Computed values

We ran HSE on Ca2CuZn2P3 (P63/mmc) and found that its formation energy is -0.87 eV per atom. When Ba₂SnAs₂S₆ (No. 147) is calculated with r²SCAN, the density is 3.96 g/cm³, the energy above competing phases is 58 meV/atom and the cohesive energy is 3.89 eV/atom. We ran r²SCAN+U on MnFe2TiO6 (R3) and found that its volume is 10.5 Å³ per atom. We ran r²SCAN+D4 on Au₄BrCl₃ (No. 25) and found that its formation energy is -0.26 eV per atom. We ran HSE on Ba₄Bi₂Te (No. 139) and found that its formation energy is -1.08 eV per atom. When Mg2Ni6B (Fm-3m) is calculated with GGA-PBEsol, the volume is 11.1 Å³ per atom. When CsFeSiO₄ (No. 33) is calculated with r²SCAN, the computed least direct gap is 2.79 eV. We ran r²SCAN on K₃NiO₃ (No. 12) and found that its formation energy is -1.35 eV per atom. When Na₂CoO₃ (No. 63) is calculated with Slack's formula on r²SCAN's elastic constants, the lattice thermal conductivity at 300 K by Slack's formula is 2.2 W/(m K). We ran HSE on KNaSmNbO₅ (No. 129) and found that its density is 4.79 g/cm³ and its energy above competing phases is -17 meV/atom. We ran r²SCAN+U+rVV10 on Cr(OH)₂F·H₂O (No. 4) and found that its volume is 8.2 Å³ per atom. We ran r²SCAN+U+rVV10 on Cs₂CrCl₆ (No. 139) (remark: the magnetic order is undecided) and found that its largest atomic moment is 2.04 μB, its magnetisation is 0.00 T and its lead of parallel spins over the best other order is -1 meV per magnetic atom. When SnSe (P213) is calculated with GGA-PBE, the magnetic moment is 0.00 μB per atom. When BaIr₃ZnAl₄ (No. 63) is calculated with GGA-PBEsol, the volume is 18.3 Å³ per atom. We ran GGA-PBE on SrWO₄ (No. 181) and found that its magnetic moment is 0.00 μB per atom. We ran GGA-PBE on YPtSi (No. 62) and found that its magnetic moment is 0.00 μB per atom. We ran HSE on CsAu₂I₃ (No. 63) and found that its computed band gap is 2.56 eV. We ran r²SCAN+U+rVV10 on TlFeCl3 (Cmmm) and found that its volume is 23.8 Å³ per atom. We ran r²SCAN on Ra₄SnSe₂ (No. 141) and found that its density is 5.99 g/cm³ and its cohesive energy is 3.49 eV/atom. We ran r²SCAN+D4 on AsI₃ (No. 2) and found that its formation energy is -0.20 eV per atom. Measurements on AsI3 (D0_5, trigonal, R-3) find a formation enthalpy of -58.2 kJ/mol (298 K). When Li₂SiO₃ (No. 12) is calculated with r²SCAN0, the magnetic moment is 0.00 μB per atom. When LaRu₂Ga₃ (No. 191) is calculated with GGA-PBE, the formation energy is -0.41 eV per atom. We ran r²SCAN on NbVN₂ (No. 187) and found that its density is 7.33 g/cm³, its energy above competing phases is 75 meV/atom, its cohesive energy is 6.44 eV/atom and its states at Fermi level is 0.10 per eV per atom. When Mn₃SiO₅ (No. 12) is calculated with r²SCAN+U, the volume is 13.7 Å³ per atom. We ran r²SCAN on Zr₃Nb₂GaAl₃ (No. 63) and found that its magnetic moment is 0.00 μB per atom. We ran r²SCAN on LuAcO₂Cl₂ (No. 26) and found that its volume is 19.5 Å³ per atom. We ran r²SCAN+rVV10 on Gd₂OSe₂ (No. 62) and found that its formation energy is -2.77 eV per atom. We ran GGA-PBE on Cu₃VO₄ (No. 121) and found that its formation energy is -1.18 eV per atom. When Cs3CuF5 (C2/c) is calculated with r²SCAN, the largest atomic moment is 0.70 μB, the magnetisation is 0.00 T and the lead of parallel spins over the best other order is -31 meV per magnetic atom. We ran GGA-PBE on Tl4ZrS4 (Cc) and found that its computed band gap is 2.55 eV. When Co3Se2S (Cmme) is calculated with r²SCAN, the density is 5.52 g/cm³, the energy above competing phases is 118 meV/atom, the cohesive energy is 3.95 eV/atom and the states at Fermi level is 0.76 per eV per atom. We ran r²SCAN on pseudowollastonite-type SrGeO₃ and found that its magnetic moment is 0.00 μB per atom.